Computed values

When an O atom (bonded to 2 Ga and 2 Zn; 3.57 Å from the defect) at interstitial H (charge +1; as a hydroxyl; nearest metals Zn at 2.4 Å, Zn at 2.5 Å, In at 2.7 Å, Ga at 3.5 Å and In at 3.6 Å) in low-density a-InGaZnO4 model with ρ = 5.24 g·cm⁻³ is calculated with DFT (r2SCAN) (remark: not checked against measurements; a learned potential made the glass; without the cell's charged background, about 0.2 eV higher per unit of positive charge; with the core hole its sign may differ), the O 1s binding energy shift in the initial-state approximation, relative to the O mean in the pristine film is 0.98 eV and the initial-state O 1s core-level binding energy shift relative to the same atom in the defect-free structure is 0.23 eV.

We ran DFT (r2SCAN) on an O atom (bonded to 2 In and 1 Ga; 3.62 Å from the defect) at interstitial H (charge -1; as H on metal; nearest metals In at 1.7 Å, Ga at 2.9 Å, In at 3.0 Å, In at 3.4 Å and In at 3.4 Å) in amorphous oxide with a metal composition of In:Ga:Zn = 3:1:2 (remark: not checked against measurements; a learned potential made the glass; usually not the lowest form at this charge; without the cell's charged background, about 0.2 eV higher per unit of positive charge; with the core hole its sign may differ) and found that its O 1s binding energy shift in the initial-state approximation, relative to the O mean in the pristine film is -0.35 eV and its initial-state O 1s core-level binding energy shift relative to the same atom in the defect-free structure is 0.13 eV.

We ran DFT (r2SCAN) on an O atom (bonded to 3 In and 1 Ga; 3.05 Å from the defect) at an O vacancy (charge +2; the missing O was bonded to 3 In and 1 Ga; nearest metals Ga at 2.1 Å, In at 2.2 Å, In at 2.6 Å, In at 2.6 Å and Ga at 3.3 Å) in a-In-Ga-O (cation ratio In:Ga = 2:1) (remark: not checked against measurements; a learned potential made the glass; without the cell's charged background, about 0.2 eV higher per unit of positive charge; with the core hole its sign may differ) and found that its O 1s binding energy shift in the initial-state approximation, relative to the O mean in the pristine film is 0.31 eV and its initial-state O 1s core-level binding energy shift relative to the same atom in the defect-free structure is 0.23 eV.

We ran DFT (r2SCAN) on an O atom (bonded to 1 In and 3 Zn; 3.25 Å from the defect) at an O vacancy (charge +2; the missing O was bonded to 2 In and 2 Zn; nearest metals In at 2.5 Å, Zn at 2.6 Å, Zn at 2.6 Å, Zn at 2.6 Å and In at 2.7 Å) in amorphous In-Ga-Zn oxide (In:Ga:Zn = 5:1:6) (remark: not checked against measurements; a learned potential made the glass; without the cell's charged background, about 0.2 eV higher per unit of positive charge; with the core hole its sign may differ) and found that its O 1s binding energy shift in the initial-state approximation, relative to the O mean in the pristine film is 0.14 eV and its initial-state O 1s core-level binding energy shift relative to the same atom in the defect-free structure is 0.33 eV.